Calculated properties

Experimentally, unstrained MnTe (NiAs type, P63/mmc) has a band gap of 1.3 eV (bulk crystal). When MnTe (Fm$\bar{3}$m, No. 225) (+0.5% (111) biaxial strain) is calculated with r2SCAN (remark: not the ground state), the calculated band gap is 0.00 eV. As measured, unstrained LiNbO3 (R3c) has an optical gap of 3.9 eV (single crystal). We ran HSE06@PBE on rhombohedral LiNbO$_3$ (R3c, No. 161) (+1.6% (10$\bar{1}$0) biaxial strain) and found that its calculated band gap is 5.35 eV. When CaBi2O4 (Fd-3m) is calculated with BLYP, the calculated band gap is 1.87 eV. When Ag$_3$AsSe$_3$ (R3c, No. 161) (-1% (0001) biaxial strain) is calculated with HSE06@PBE, the calculated band gap is 1.44 eV.